r2SCAN+rVV10 gives I4/mmm Nd2O2Te(103) on F-43m GaAs(110) an ideal work of separation of 0.606 J/m^2, a shortest interatomic distance across the interface of 1.96 Å and an interface dipole of -0.979 eV.
r2SCAN+rVV10 with HSE06 band edges gives magnesium oxide (100)/cubic cesium lead bromide (100) a valence-band edge of MgO above that of CsPbBr3 of -1.11 eV and a conduction-band edge of MgO above that of CsPbBr3 of 4.56 eV.
r2SCAN+rVV10 gives Au(001) on W2C(111) (ζ-Fe2N structure) an ideal work of separation of 2.95 J/m^2, a metal–substrate work of adhesion Wa (not exceeding 2σ_metal) of 2.79 J/m^2, a contact angle (CA) of 0 degrees and an equilibrium interface separation deq of 1.65 Å.
r2SCAN+rVV10 with HSE06 band edges predicts that ruthenium diantimonide (010)/molybdenum diselenide (0001) has a valence-band edge of RuSb2 above that of MoSe2 of -0.0340 eV and a conduction-band edge of RuSb2 above that of MoSe2 of -0.914 eV.
dielectric-dependent PBE0 gives the Mg2Sc2O5/gallium nitride interface (remark: a learned potential made the glass) a calculated Eg,ins of 5.77 eV.
r2SCAN meta-GGA gives alumina covered by OsTa (remark: a learned potential made the glass; this method failed a lab check: effective work function on HfO₂) a Φm,eff of 4.00 eV.
r2SCAN+rVV10 predicts that a zinc metatitanate (0001)/bismuth telluride (0001) junction has an ideal work of separation of 0.412 J/m^2, a shortest interatomic distance across the interface of 2.93 Å and an interface dipole of 0.655 eV.
r2SCAN+rVV10 predicts that Imm2 Cu2SnTe3(010) on Fm-3m TiN(100) has an ideal work of separation of 0.621 J/m^2, a shortest interatomic distance across the interface of 2.00 Å and a contact potential difference Φ(Cu2SnTe3) − Φ(TiN) of 1.85 eV.
r2SCAN+rVV10 with HSE06 band edges gives the strontium hafnate (001)/ruthenium aluminide (110) interface an electron Schottky barrier of 2.31 eV.
r2SCAN+rVV10 gives a KNdTe2(10-14)/silicon(110) junction an ideal work of separation of 0.742 J/m^2, a shortest interatomic distance across the interface of 2.58 Å and an interface dipole of -0.922 eV.
r2SCAN with hybrid band edges gives the Al2Zn2O5/gallium nitride interface (remark: a learned potential made the glass; this method failed a lab check: barrier for electrons) a conduction band offset (CBO, barrier for electrons) of 0.974 eV.
r2SCAN+rVV10 gives Fm-3m CoSi2(111) on R-3m Bi2GeTe4(0001) a shortest interatomic distance across the interface of 2.68 Å and an interface dipole of 0.794 eV.
r2SCAN+rVV10 with HSE06 band edges predicts that a dicobalt boride (110)/manganese dioxide (100) Schottky contact (remark: this method failed a lab check: a barrier's change between two metals on one substrate) has an electron Schottky barrier of 0.423 eV and a hole Schottky barrier of 1.35 eV.
r2SCAN+rVV10 with HSE06 band edges gives the Ti-terminated lead titanate (100)/ruthenium(0001) interface an electron Schottky barrier of 0.840 eV.
r2SCAN+rVV10 with HSE06 band edges predicts that I-43d Bi4Ge3O12(110) on Fm-3m Ar(110) has a valence-band edge of Bi4Ge3O12 above that of Ar of 3.70 eV and a conduction-band edge of Bi4Ge3O12 above that of Ar of -2.12 eV.
r2SCAN+rVV10 with HSE06 band edges gives the tungsten trioxide (−101)/palladium(111) interface an electron Schottky barrier of 0.100 eV.